DFT results

When nickel replacing yttrium in C-type Y2O3 (charge 0, spin 1/2, on the Y site with 6 O at a mean 2.28 Å, about Ci symmetry, nucleus: Ni with 4 O at 2.00 Å, part of the defect and with the most spin) is calculated with HSE06 (remark: transition-metal guests' couplings missed their lab check; the orbital term is left out, and may be large), the axial nickel-61 hyperfine coupling constant b (convention A∥ = a + 2b) is -58.1 MHz.
We ran r²SCAN on HSE06 geometries on nickel replacing silicon in 3C-SiC (#216) (3C polytype, charge -1, spin 3/2, about Td symmetry, nucleus: Ni with 4 C at 1.98 Å, part of the defect and with the most spin) (remark: transition-metal guests' couplings missed their lab check; the orbital term is left out, and may be large) and found that its axial nickel-61 hyperfine coupling constant b (convention A∥ = a + 2b) is 0.00 MHz.